[RPBE on r2SCAN geometries] cubic gold (Fm-3m), slip by 1/2[1-10] on the (111) plane (remark: not checked against measurements): unstable stacking fault energy (also relaxed sideways) = 65.4 mJ/m²
[HSE06 on r2SCAN geometries] hexagonal indium(III) nitride (P6_3mc), slip by 1/3[-12-10] on the (10-10) plane, narrowly spaced planes, interplanar spacing 1.02 Å (remark: not checked against measurements): unstable stacking fault energy (relaxed only along the normal) = 2372 mJ/m²
[LDA on r2SCAN geometries] hexagonal gallium(III) nitride (P6_3mc), slip by 1/3[2-1-10] on the (0001) plane, on the shuffle plane (remark: not checked against measurements): unstable stacking fault energy (relaxed only along the normal) = 2503 mJ/m²
[RPBE on r2SCAN geometries] hexagonal AlTi2C (P6_3/mmc), slip by 1/3[11-20] on the (0001) plane, slip between atomic layers separated by 2.28 Å (remark: not checked against measurements): unstable stacking fault energy (also relaxed sideways) = 673 mJ/m²
[RPBE on r2SCAN geometries] cubic nickel disilicide (Fm-3m), slip by 1/2[1-10] on the (111) plane, slip between atomic layers separated by 1.55 Å (remark: not checked against measurements): unstable stacking fault energy (relaxed only along the normal) = 934 mJ/m²
[HSE06 on r2SCAN geometries] AlSb (F-43m), slip by 1/2[1-10] on (111), in the shuffle set, with 10×10²⁰ free holes per cm³ (remark: not checked against measurements): unstable stacking fault energy (relaxed only along the normal) = 934 mJ/m²
[PBEsol on r2SCAN geometries] SiC (P63mc), slip by 1/3[2-1-10] on (0001), 4H polytype, in the shuffle set, with 10×10²⁰ free electrons per cm³ (remark: not checked against measurements): unstable stacking fault energy (also relaxed sideways) = 3273 mJ/m²
[HSE06 on r2SCAN geometries] hexagonal gallium(III) phosphide (P6_3mc), slip by 1/3[-1-123] on the (11-22) plane, slip between atomic layers separated by 1.23 Å (remark: not checked against measurements): unstable stacking fault energy (also relaxed sideways) = 1988 mJ/m²
[LDA on r2SCAN geometries] cubic silicon (Fd-3m), slip by 1/2[1-10] on the (110) plane (remark: not checked against measurements): unstable stacking fault energy (relaxed only along the normal) = 1647 mJ/m²
[LDA on r2SCAN geometries] cubic gallium(III) arsenide (F-43m), slip by 1/2[1-10] on the (111) plane, on the shuffle plane (remark: not checked against measurements): unstable stacking fault energy (also relaxed sideways) = 1098 mJ/m²
[LDA on r2SCAN geometries] tetragonal niobium phosphide (I4_1md), slip along [1-10] on the (001) plane, slip between atomic layers separated by 1.91 Å (remark: not checked against measurements): unstable stacking fault energy (relaxed only along the normal) = 1703 mJ/m²
[r²SCAN] cubic gallium antimonide (F-43m), slip by 1/6[11-2] on the (111) plane, glide set, 3% tensile strain normal to the slip plane, including the work done against the constant normal stress (remark: not checked against measurements): unstable stacking fault energy (relaxed only along the normal) = 1004 mJ/m², fraction of the slip at the energy's maximum (relaxed only along the normal) = 0.5, greatest restoring stress (relaxed only along the normal) = 13.82 GPa, fault energy after the whole slip (relaxed only along the normal) = 46.8 mJ/m²
[LDA on r2SCAN geometries] tetragonal tin (I4_1/amd), slip by 1/2[1-11] on the (011) plane (remark: not checked against measurements): unstable stacking fault energy (relaxed only along the normal) = 369 mJ/m²
[RPBE on r2SCAN geometries] cubic PdCu (Pm-3m), slip along [001] on the (110) plane (remark: not checked against measurements; the true top may lie between two points): unstable stacking fault energy (also relaxed sideways) = 375 mJ/m²
[PBEsol on r2SCAN geometries] hexagonal titanium (P6_3/mmc), slip by 1/3[1-100] on the (0001) plane, ε_zz = +3% (z ∥ plane normal), enthalpy at the corresponding fixed σ_zz (remark: not checked against measurements; the true top may lie between two points): unstable stacking fault energy (relaxed only along the normal) = 375 mJ/m², fault energy after the whole slip (relaxed only along the normal) = 291 mJ/m²
[r²SCAN] hexagonal zinc(II) oxide (P6_3mc), slip by 1/3[-12-10] on the (10-10) plane, interlayer gap 1.85 Å at the cut, equibiaxial tensile strain of 2% within the slip plane (remark: not checked against measurements): unstable stacking fault energy (relaxed only along the normal) = 1288 mJ/m², fraction of the slip at the energy's maximum (relaxed only along the normal) = 0.5, greatest restoring stress (relaxed only along the normal) = 13.33 GPa